Calculated properties

substitutional F on the O site in amorphous In-Ga-O (In:Ga = 1:1), site mean, E<sub>F</sub> set to the CBM, μ values = ½E(F<sub>2</sub>) and ½E(O<sub>2</sub>) | r2SCAN (remark: a learned potential made the glass; not checked against measurements; some sites trap no further electrons) | formation energy in charge state +1 -0.89 eV
COH surface species on a RuAl(100) slab with aluminum termination | optB88-vdW//rev-vdW-DF2 (remark: the same calculation in rev-vdW-DF2 missed its lab check) | E<sub>f</sub> [CH<sub>4</sub>(g)/H<sub>2</sub>O(g)/H<sub>2</sub>(g) reference] 2.52 eV
CH<sub>2</sub>C(O)O on the (110) surface of molybdenum | optB88-vdW//rev-vdW-DF2 (remark: the same calculation in rev-vdW-DF2 missed its lab check) | E<sub>f</sub> [CH<sub>4</sub>(g)/H<sub>2</sub>O(g)/H<sub>2</sub>(g) reference] 0.51 eV
NH2 adsorbed on Ru(0001) precovered with 1.3 (Cp) per nm², 1.59 nm² cell | optB88-vdW//rev-vdW-DF2 (remark: the same calculation in rev-vdW-DF2 missed its lab check on clean surfaces) | ΔE<sub>f</sub> [NH<sub>3</sub>(g)/H<sub>2</sub>(g) reference] -0.69 eV
Me-amd adsorbed on Si-terminated NiSi2(111), Me-amd: N,N'-dimethylacetamidinate | rev-vdW-DF2 (remark: this method missed its lab check) | E<sub>f</sub> [CH<sub>4</sub>(g)/NH<sub>3</sub>(g)/H<sub>2</sub>(g) reference] 3.05 eV
Mo(NH<sub>3</sub>)Br<sub>4</sub>(ads) on β-Mo<sub>2</sub>N(001) (Mo/N-term.) | optB88-vdW//rev-vdW-DF2 (remark: the same calculation in rev-vdW-DF2 missed its lab check) | formation energy referenced to solid Mo and gas-phase HBr, NH<sub>3</sub> and H<sub>2</sub> -8.14 eV
substitutional N on the O site in amorphous In-Ga-O (In:Ga = 1:2), O site originally coordinated by Ga (1.82 Å) and two In (2.10, 2.21 Å), E<sub>F</sub> at the CBM, referenced to ½N<sub>2</sub> and ½O<sub>2</sub> | HISS (remark: a learned potential made the glass; not checked against measurements, and a related check on crystals missed; one site in one model) | formation energy in charge state +1 6.69 eV | formation energy in charge state -1 3.53 eV
F interstitial in amorphous In-Ga-Zn-O (In:Ga:Zn = 1:1:2), fluoride site at q = -1, bond lengths F–Zn 1.98 and 2.04 Å, F–In 2.46 Å, E<sub>F</sub> at the CBM, relative to ½F<sub>2</sub> | HSE06 (relaxed in HSE06) (remark: a learned potential made the glass; not checked against measurements; one site in one model) | formation energy in charge state -1 -3.52 eV
CH<sub>3</sub>CCHC(CH<sub>3</sub>)O on the mixed aluminum/cobalt-terminated CoAl (110) surface | r2SCAN+rVV10//rev-vdW-DF2 (remark: the same calculation in rev-vdW-DF2 missed its lab check; the slab's lower magnetic state isn't used) | E<sub>f</sub> [CH<sub>4</sub>(g)/H<sub>2</sub>O(g)/H<sub>2</sub>(g) reference] 4.30 eV
SiH3SiH2 adsorbed on Si-terminated CoSi2(111) precovered with 6.3 CH2CHCH2 per nm², 1.12 nm² cell | RPBE//rev-vdW-DF2 (remark: the same calculation in rev-vdW-DF2 missed its lab check on clean surfaces; the surface itself rearranges; the layer rearranges into a higher form than its reference, and a lower one may exist; the search may have missed a lower arrangement of the layer) | ΔE<sub>f</sub> [SiH<sub>4</sub>(g)/H<sub>2</sub>(g) reference] 1.85 eV
O_i defect in amorphous Ga-Zn oxide, cation ratio Ga:Zn = 1:5, site that forms a peroxide in charge state 0, with one O bonded to Ga at 1.94 Å and Zn at 2.05 and 2.23 Å and the other to Zn at 1.97 and 2.14 Å, E<sub>F</sub> at the CBM, referenced to ½O<sub>2</sub> | HISS (remark: a learned potential made the glass; not checked against measurements, and a related check on crystals missed; a single hole may be bound too weakly; one site in one model; a lower form of another sort isn't counted) | formation energy in charge state -1 -0.42 eV
SiBrCH3 adsorbed on Si-terminated TaSi2(10-12) | optB88-vdW//rev-vdW-DF2 (remark: the same calculation in rev-vdW-DF2 missed its lab check) | formation energy referenced to gas-phase CH<sub>4</sub>, SiH<sub>4</sub>, HBr and H<sub>2</sub> -1.26 eV
CHCHCHCHCH on the mixed aluminum/rhodium-terminated RhAl (110) surface | r2SCAN+rVV10//rev-vdW-DF2 (remark: the same calculation in rev-vdW-DF2 missed its lab check) | ΔE<sub>f</sub> [CH<sub>4</sub>(g)/H<sub>2</sub>(g) reference] 6.40 eV
O interstitial near the amorphous Al<sub>2</sub>O<sub>3</sub>/amorphous InGaZn<sub>4</sub>O<sub>7</sub> interface, 2.3 Å into the amorphous Al2O3 from interface 2, bonded to 3 Al at charge 0, bonded to 3 Al at charge -2, Fermi level at the VBM of amorphous InGaZn4O7, against O2 molecules | HSE06 (remark: one site in one model; the defect moves or rebonds away from this site; not checked against measurements) | defect formation energy in charge state 0 0.67 eV
N vacancy near the interface of Al<sub>0.25</sub>Ga<sub>0.75</sub>N strained in-plane to the GaN(0001) lattice, 6.0 Å into the Al0.25Ga0.75N from interface 1, the Ga face, (0001), of GaN against Al0.25Ga0.75N, at a site bonded to 1 Al + 3 Ga, Fermi level at the VBM of GaN, against N2 molecules | HISS (remark: one site in one model; not checked against measurements) | defect formation energy in charge state +3 -0.77 eV | defect formation energy in charge state +2 0.39 eV | defect formation energy in charge state +1 1.35 eV | defect formation energy in charge state 0 5.12 eV | defect formation energy in charge state -1 9.06 eV
interstitial O in amorphous In-Ga-Zn oxide (In:Ga:Zn = 1:2:1), at a site where it rests at charge 0 as a peroxide ion, with O bonded to Zn at 2.08 Å, Ga at 2.17 Å, In at 2.22 Å, and O bonded to Ga at 2.12 Å, In at 2.18 Å, Fermi level at the conduction band minimum, against ½O2 | r2SCAN (remark: a learned potential made the glass; not checked against measurements, and a related check on crystals missed; a single hole may be bound too weakly; one site in one model; a lower form of another sort isn't counted; the holes would rather be in the valence band) | formation energy in charge state -1 0.26 eV
single Cl-for-O substitution in an amorphous oxide with cation composition In:Ga:Zn = 1:1:4, at an O site with original bond lengths of 1.91 and 1.92 Å (Zn–O) and 2.08 Å (In–O), E<sub>F</sub> at the CBM, relative to ½Cl<sub>2</sub> and ½O<sub>2</sub> | HSE06 (relaxed in HSE06) (remark: a learned potential made the glass; not checked against measurements; one site in one model; includes a lasting rearrangement of the glass) | formation energy in charge state -1 2.08 eV
CH<sub>3</sub>CH(CH<sub>3</sub>)NCHCNC(CH<sub>3</sub>)CH<sub>3</sub> on the (111) surface of nickel | optB88-vdW//rev-vdW-DF2 (remark: the same calculation in rev-vdW-DF2 missed its lab check) | E<sub>f</sub> [CH<sub>4</sub>(g)/NH<sub>3</sub>(g)/H<sub>2</sub>(g) reference] 6.21 eV
single F-for-O substitution in an amorphous oxide with cation composition In:Ga:Zn = 2:1:2, O site, original bond lengths 1.90 Å (Ga) and 2.05, 2.05, 2.05 Å (Zn), Fermi energy at the CBM, relative to ½F<sub>2</sub> and ½O<sub>2</sub> | r2SCAN (remark: a learned potential made the glass; not checked against measurements; one site in one model) | formation energy in charge state +1 -1.26 eV
CH<sub>2</sub>NCH<sub>2</sub> on Ni-terminated δ-Ni<sub>2</sub>Si(100), axes b < a < c | rev-vdW-DF2 (remark: this method missed its lab check) | E<sub>f</sub> [CH<sub>4</sub>(g)/NH<sub>3</sub>(g)/H<sub>2</sub>(g) reference] 2.20 eV
O interstitial defect in a low-density amorphous InGaZnO<sub>4</sub> network (5.24 g cm⁻³), site with a peroxide configuration at q = 0, one O bonded to two In (2.14, 2.15 Å), the other to Zn (2.04 Å) and In (2.28 Å), E<sub>F</sub> at the CBM, referenced to ½O<sub>2</sub> | HISS (remark: a learned potential made the glass; not checked against measurements, and a related check on crystals missed; one site in one model; includes a lasting rearrangement of the glass) | formation energy in charge state -2 -2.30 eV
F interstitial in amorphous In-Ga-Zn-O (In:Ga:Zn = 5:1:3), fluoride site in the -1 state, F–cation distances 2.12 Å (In) and 2.12 Å (Zn), E<sub>F</sub> at the CB edge, ref. ½F<sub>2</sub> | HSE06 (relaxed in HSE06) (remark: a learned potential made the glass; not checked against measurements; one site in one model) | formation energy in charge state -1 -3.45 eV
substitutional Cl on the O site in amorphous Ga-Zn-O (Ga:Zn = 2:1), at an O site with original bond lengths of 1.82 and 1.84 Å (Ga–O) and 1.95 Å (Zn–O), E<sub>F</sub> at the CBM, relative to ½Cl<sub>2</sub> and ½O<sub>2</sub> | r2SCAN (remark: a learned potential made the glass; not checked against measurements; one site in one model; includes a lasting rearrangement of the glass) | formation energy in charge state +1 2.60 eV | formation energy in charge state -1 3.77 eV
Ta(C2H4)Cl4 adsorbed on Al-terminated Al3Ta(110) | optB88-vdW//rev-vdW-DF2 (remark: the same calculation in rev-vdW-DF2 missed its lab check) | formation energy referenced to solid Ta and gas-phase CH<sub>4</sub>, HCl and H<sub>2</sub> -3.80 eV